Simulation summary

Compound & Space group & System & Theory & Remark & Result \\
\hline
lead ruthenium tin oxide (PbRu2SnO6) & P4/mmm & - & r2SCAN & - & mean atomic volume 12.3 A^3/atom \\
In-Ga-Sn compound In10GaSn & C2 & - & r2SCAN & - & density of states within about 0.4 eV of the Fermi energy 0.446 states/eV per atom \\
Zr2CN & C2/m & -2.4% uniaxial deformation along [010] & LDA & - & density of states within about 0.4 eV of the Fermi energy 0.283 states/eV per atom; stress along the uniaxial loading direction (positive for tension) -10.33 GPa \\
GeSiCSn & Pmm2 & at 4 gigapascals & PBE+D3 & - & density of states within about 0.2 eV of the Fermi energy 0.260 states/eV per atom; average electron speed at the Fermi level 8.727 10⁵ m/s \\
tantalum vanadium oxide (TaVO5) & Pmn21 & - & PBE & - & min. optical phonon freq. at Γ (imag. as negative) 35.06 cm-1 \\
tungsten nitride (WN) & P63mc & same cell size and shape as NbN & r2SCAN+rVV10 & - & density of states within about 0.2 eV of the Fermi energy 0.777 states/eV per atom; average electron speed at the Fermi level 3.731 10⁵ m/s \\
Na2HgSn & F-43m & - & PBEsol & - & min. optical phonon freq. at Γ (imag. as negative) 75.97 cm-1 \\
polar orthorhombic HfO2 & Pca21 & -1% uniaxial deformation along [100] & PBE & - & distance from O to its farthest first-shell neighbor 2.242 Å; average strain perpendicular to the loading direction 0.233 % \\
WZrS4 & P-3m1 & - & GFN1-xTB (tight binding) & doubtful: it relaxed to a cell whose proportions differ from the given one's by over 8% & Voigt–Reuss–Hill shear modulus 24.28 GPa; aggregate Young's modulus Y (VRH) 63.86 GPa; elastic tensor component C11 147.8 GPa; elastic tensor component C12 57.38 GPa; elastic tensor component C13 17.75 GPa \\
yttrium iodide (YI3) & P-31m & - & rev-vdW-DF2 & - & calculated Eg^dir 2.720 eV \\
magnesium tin hafnium oxide (Mg2SnHfO6) & R3 & - & LDA & doubtful: it includes the strain energy of another functional's geometry & formation enthalpy -2.96 eV per atom \\
Zn3PAs & Cmme & at 16 gigapascals & r2SCAN & - & mean atomic volume 16.3 A^3/atom \\